Crystal; Space group; Theory; Remark; Result
Zn6Se5O; P31m; PBEsol; -; "harmonic mean of the directional hole effective masses 0.234 mₑ; Hill-averaged shear modulus GH 29.59 GPa; Young's modulus (Voigt–Reuss–Hill average) 78.21 GPa; highest Γ-point phonon frequency of the simulation cell 432.4 cm-1; energy relative to the composition-weighted average of ZnO and ZnSe in their P63mc forms 47.26 meV/atom; Hill-averaged Poisson ratio 0.322"
MgAuO2; C2/m; PBEsol; -; harmonic mean of the directional hole effective masses 0.552 mₑ
rhodium scandium bromide (RhScBr6); C2; rVV10; doubtful; harmonic mean of the directional hole effective masses 2.127 mₑ
Mg2SiGeP4; I-4; r²SCAN+rVV10; -; harmonic mean of the directional hole effective masses 0.357 mₑ
LaSeF; R-3m; LAK; -; harmonic mean of the directional hole effective masses 0.785 mₑ
barium silver gold telluride (BaAgAuTe2); Cmme; PBEsol; doubtful: the gap is so narrow that the bands may be inverted; harmonic mean of the directional hole effective masses 0.251 mₑ
GeSbO2I; I4mm; WC; -; harmonic mean of the directional hole effective masses 0.635 mₑ
Al2SiS; I-42d; MS2; -; harmonic mean of the directional hole effective masses 0.651 mₑ
barium gallium hydride (BaGa2H6); R3m; r²SCAN+D3(BJ); doubtful; harmonic mean of the directional hole effective masses 1.163 mₑ
copper nickel zirconium oxide (Cu2NiZrO4); P2/m; r2SCAN; doubtful; harmonic mean of the directional hole effective masses 1.267 mₑ
CuCs5SbAs; R3m; r2SCAN; -; "harmonic mean of the directional hole effective masses 0.926 mₑ; highest Γ-point phonon frequency of the simulation cell 257.7 cm-1; energy relative to the composition-weighted average of Cs5CuSb2 and Cs5CuAs2 in their R-3m forms 0.077 meV/atom"
cadmium hafnium oxide (Cd2HfO4); C2/m; r2SCAN; -; harmonic mean of the directional hole effective masses 1.690 mₑ